* α-quartz O2Si in P3_221, oxygen divacancy (V(O)–V(O)), charge -1, spin 1/2, about C2 symmetry, nucleus: O with 2 Si at 1.62 Å, 6.03 Å from the atom with the most spin, mean of 2 alike: r2SCAN on HSE06 geometries ¹⁷O quadrupolar coupling constant CQ -5.31 MHz, Voronoi spin population of the atom 0.002 electrons
* anatase TiO2 in I41/amd, Fe on Ti's site, charge -2, spin 2, about D2d symmetry, nucleus: O with 2 Ti at 1.87 to 1.88 Å and 1 Fe at 2.11 Å, 2.11 Å from the atom with the most spin, mean of 2 alike: r2SCAN on HSE06 geometries ¹⁷O quadrupolar coupling constant CQ 1.22 MHz, Voronoi spin population of the atom 0.090 electrons
* HfSiO4 in I41/amd, interstitial H next to interstitial H, charge -1, spin 1/2, about C2 symmetry, nucleus: O with 1 Si at 1.74 Å and 2 Hf at 2.10 to 2.11 Å, 2.1 Å from the atom with the most spin, mean of 2 alike: r2SCAN on HSE06 geometries (remark: this charge is never the stable one) ¹⁷O quadrupolar coupling constant CQ 2.69 MHz, Voronoi spin population of the atom 0.029 electrons
* monoclinic GaInO4Zn in P2/m, zinc–gallium complex (Zn(Ga)–Ga(Zn)), Ga and Zn ordered in rows, charge +1, spin 1/2, about C1 symmetry, nucleus: O with 3 Zn at 1.96 to 2.01 Å and 1 Ga at 2.01 Å, 2.59 Å from the atom with the most spin: r2SCAN on HSE06 geometries ¹⁷O quadrupolar coupling constant CQ -2.86 MHz, Voronoi spin population of the atom 0.121 electrons